DFT results

compound & system & method & remark & O 1s binding energy shift without final-state effects, relative to the O average in the defect-free film [eV] & O 1s binding energy shift without final-state effects, relative to the same atom in the absence of the defect [eV] \\
\hline
amorphous InGaZnO4 (cooled at 270 K/ps) & O atom (bonded to 1 In, 1 Ga and 1 Zn; 3.29 Å from the defect) at an O vacancy (charge +2; the missing O was bonded to 2 In and 1 Zn; nearest metals Zn at 2.0 Å, In at 2.0 Å, In at 2.6 Å, Ga at 3.1 Å and Ga at 3.2 Å) & r²SCAN & not checked against measurements; a learned potential made the glass; without the cell's charged background, about 0.2 eV higher per unit of positive charge; with the core hole its sign may differ & 0.07 & 0.04 \\